{"formula": "rhombohedral Am6O12V", "sg": "R-3", "xc": "r²SCAN", "2p-projected electron count per O site in the occupied bands": 4.7, "band center ε_2p − E_F of occupied O states [eV]": -4.09}
{"formula": "triclinic C13H15CuN3O6S", "sg": "P-1", "xc": "r2SCAN+rVV10", "2p-projected electron count per C site in the occupied bands": 2.6, "centre of gravity of the occupied C 2p states with respect to the top of the valence band [eV]": -5.44, "2p-projected electron count per O site in the occupied bands": 4.9, "centre of gravity of the occupied O 2p states with respect to the top of the valence band [eV]": -3.57, "3p-projected electron count per S site in the occupied bands": 1.3, "centre of gravity of the occupied S 3p states with respect to the top of the valence band [eV]": -6.50}
{"formula": "C15 CeOs2", "xc": "r²SCAN", "5d-projected electron count per Ce site in the occupied bands": 2.5, "band center ε_5d − E_F of occupied Ce states [eV]": -2.95, "4f-projected electron count per Ce site in the occupied bands": 1.1, "band center ε_4f − E_F of occupied Ce states [eV]": -1.05, "5d-projected electron count per Os site in the occupied bands": 6.8, "band center ε_5d − E_F of occupied Os states [eV]": -2.94}
{"formula": "TlMnPuCl6", "sg": "P-31c", "xc": "r2SCAN+U", "5f-projected electron count per Pu site in the occupied bands": 5.2, "centre of gravity of the occupied Pu 5f states with respect to the top of the valence band [eV]": -0.55, "3p-projected electron count per Cl site in the occupied bands": 5.5, "centre of gravity of the occupied Cl 3p states with respect to the top of the valence band [eV]": -2.80}
{"formula": "orthorhombic Ca3In3Zn2", "sg": "Cmcm", "xc": "r²SCAN", "3d-projected electron count per Zn site in the occupied bands": 10, "band center ε_3d − E_F of occupied Zn states [eV]": -7.30, "5s-projected electron count per In site in the occupied bands": 1.5, "band center ε_5s − E_F of occupied In states [eV]": -5.40, "5p-projected electron count per In site in the occupied bands": 3.2, "band center ε_5p − E_F of occupied In states [eV]": -1.77}
{"formula": "orthorhombic Ge5Ni6Zr3", "sg": "Pmmn", "xc": "r²SCAN", "4p-projected electron count per Ge site in the occupied bands": 3.1, "band center ε_4p − E_F of occupied Ge states [eV]": -3.89}
{"formula": "La6Ga2N", "sg": "C2/m", "xc": "r²SCAN", "5d-projected electron count per La site in the occupied bands": 2.0, "band center ε_5d − E_F of occupied La states [eV]": -1.43, "4f-projected electron count per La site in the occupied bands": 0.2, "band center ε_4f − E_F of occupied La states [eV]": -1.29, "4s-projected electron count per Ga site in the occupied bands": 1.3, "band center ε_4s − E_F of occupied Ga states [eV]": -5.73}
{"formula": "LiLa2IrO6", "sg": "P21/c", "xc": "r²SCAN", "2p-projected electron count per O site in the occupied bands": 4.8, "centre of gravity of the occupied O 2p states with respect to the top of the valence band [eV]": -3.37}
{"formula": "orthorhombic Co3(BO3)2 (cobalt(II) orthoborate)", "sg": "P21212", "xc": "r2SCAN+U", "3d-projected electron count per Co site in the occupied bands": 7.2, "centre of gravity of the occupied Co 3d states with respect to the top of the valence band [eV]": -2.51, "2p-projected electron count per B site in the occupied bands": 1.0, "centre of gravity of the occupied B 2p states with respect to the top of the valence band [eV]": -5.71, "2p-projected electron count per O site in the occupied bands": 5.1, "centre of gravity of the occupied O 2p states with respect to the top of the valence band [eV]": -3.96}
{"formula": "Sc3NbAl8", "sg": "R3m", "xc": "r²SCAN", "3d-projected electron count per Sc site in the occupied bands": 1.9, "band center ε_3d − E_F of occupied Sc states [eV]": -1.59, "4d-projected electron count per Nb site in the occupied bands": 4.4, "band center ε_4d − E_F of occupied Nb states [eV]": -1.69, "3p-projected electron count per Al site in the occupied bands": 2.4, "band center ε_3p − E_F of occupied Al states [eV]": -3.69}
{"formula": "orthorhombic Bi2Ca2Zn", "sg": "Cmc21", "xc": "r2SCAN+rVV10", "3d-projected electron count per Zn site in the occupied bands": 10, "centre of gravity of the occupied Zn 3d states with respect to the top of the valence band [eV]": -7.76, "6s-projected electron count per Bi site in the occupied bands": 1.8, "centre of gravity of the occupied Bi 6s states with respect to the top of the valence band [eV]": -11.11, "6p-projected electron count per Bi site in the occupied bands": 4.8, "centre of gravity of the occupied Bi 6p states with respect to the top of the valence band [eV]": -2.36}
{"formula": "orthorhombic Ba3Bi4Sn4", "sg": "Immm", "xc": "r2SCAN+rVV10", "6s-projected electron count per Bi site in the occupied bands": 1.8, "band center ε_6s − E_F of occupied Bi states [eV]": -10.98, "6p-projected electron count per Bi site in the occupied bands": 3.7, "band center ε_6p − E_F of occupied Bi states [eV]": -2.64}
{"formula": "cubic InPdRuZr", "sg": "F-43m", "xc": "r²SCAN", "4d-projected electron count per Zr site in the occupied bands": 2.8, "band center ε_4d − E_F of occupied Zr states [eV]": -2.87, "4d-projected electron count per Ru site in the occupied bands": 7.5, "band center ε_4d − E_F of occupied Ru states [eV]": -2.12, "4d-projected electron count per Pd site in the occupied bands": 9.2, "band center ε_4d − E_F of occupied Pd states [eV]": -3.94}
{"formula": "orthorhombic B2FeMoW", "sg": "Imm2", "xc": "r²SCAN", "5d-projected electron count per W site in the occupied bands": 4.9, "band center ε_5d − E_F of occupied W states [eV]": -3.69, "4d-projected electron count per Mo site in the occupied bands": 5.2, "band center ε_4d − E_F of occupied Mo states [eV]": -3.52, "3d-projected electron count per Fe site in the occupied bands": 6.8, "band center ε_3d − E_F of occupied Fe states [eV]": -2.77}
{"formula": "monoclinic Sb5Sc6Te", "sg": "C2/m", "xc": "r2SCAN+rVV10", "3d-projected electron count per Sc site in the occupied bands": 1.8, "band center ε_3d − E_F of occupied Sc states [eV]": -2.62, "5s-projected electron count per Sb site in the occupied bands": 1.6, "band center ε_5s − E_F of occupied Sb states [eV]": -9.73, "5p-projected electron count per Sb site in the occupied bands": 4.0, "band center ε_5p − E_F of occupied Sb states [eV]": -2.86}
{"formula": "Mn2TiGe", "sg": "Fm-3m", "xc": "r²SCAN", "3d-projected electron count per Mn site in the occupied bands": 5.8, "band center ε_3d − E_F of occupied Mn states [eV]": -2.38, "3d-projected electron count per Ti site in the occupied bands": 3.1, "band center ε_3d − E_F of occupied Ti states [eV]": -1.63, "4s-projected electron count per Ge site in the occupied bands": 1.4, "band center ε_4s − E_F of occupied Ge states [eV]": -9.80}
{"formula": "Ag7Au2", "sg": "P-31m", "xc": "r²SCAN", "4d-projected electron count per Ag site in the occupied bands": 9.9, "band center ε_4d − E_F of occupied Ag states [eV]": -4.72, "5d-projected electron count per Au site in the occupied bands": 9.8, "band center ε_5d − E_F of occupied Au states [eV]": -4.31}
{"formula": "rhombohedral AuMgSr2", "sg": "R3m", "xc": "r²SCAN", "5d-projected electron count per Au site in the occupied bands": 9.9, "band center ε_5d − E_F of occupied Au states [eV]": -4.89}
{"formula": "monoclinic Pt2Se3Te", "sg": "C2/m", "xc": "r2SCAN+rVV10", "5d-projected electron count per Pt site in the occupied bands": 8.5, "centre of gravity of the occupied Pt 5d states with respect to the top of the valence band [eV]": -4.25, "5s-projected electron count per Te site in the occupied bands": 1.9, "centre of gravity of the occupied Te 5s states with respect to the top of the valence band [eV]": -11.79, "5p-projected electron count per Te site in the occupied bands": 4.0, "centre of gravity of the occupied Te 5p states with respect to the top of the valence band [eV]": -3.54}
{"formula": "EuGdAuTe3", "sg": "P21/m", "xc": "r2SCAN+rVV10", "5d-projected electron count per Au site in the occupied bands": 9.7, "band center ε_5d − E_F of occupied Au states [eV]": -4.79, "5s-projected electron count per Te site in the occupied bands": 1.7, "band center ε_5s − E_F of occupied Te states [eV]": -11.69, "5p-projected electron count per Te site in the occupied bands": 4.5, "band center ε_5p − E_F of occupied Te states [eV]": -3.13}
{"formula": "monoclinic AmI2O8", "sg": "P21/c", "xc": "r2SCAN+rVV10", "2p-projected electron count per O site in the occupied bands": 4.7, "centre of gravity of the occupied O 2p states with respect to the top of the valence band [eV]": -2.25}
{"formula": "trigonal Cl6LiNiRb2", "sg": "P-3m1", "xc": "r2SCAN+U+rVV10", "4p-projected electron count per Rb site in the occupied bands": 6.0, "band center ε_4p − E_F of occupied Rb states [eV]": -8.82, "3d-projected electron count per Ni site in the occupied bands": 8.3, "band center ε_3d − E_F of occupied Ni states [eV]": -3.43, "3p-projected electron count per Cl site in the occupied bands": 5.6, "band center ε_3p − E_F of occupied Cl states [eV]": -1.75}
{"formula": "rhombohedral Co9MnVW", "sg": "R3m", "xc": "r²SCAN", "3d-projected electron count per V site in the occupied bands": 3.9, "band center ε_3d − E_F of occupied V states [eV]": -2.66, "5d-projected electron count per W site in the occupied bands": 5.1, "band center ε_5d − E_F of occupied W states [eV]": -3.64, "3d-projected electron count per Mn site in the occupied bands": 5.7, "band center ε_3d − E_F of occupied Mn states [eV]": -2.38}
{"formula": "cubic Au6Bi2Si", "sg": "Fm-3m", "xc": "r²SCAN", "6p-projected electron count per Bi site in the occupied bands": 3.1, "band center ε_6p − E_F of occupied Bi states [eV]": -3.63}